compound & method & avg. Im ε_inter for λ from 800 to 2500 nm \\
\hline
rhombohedral polonium & r2SCAN+rVV10 & 2.2 \\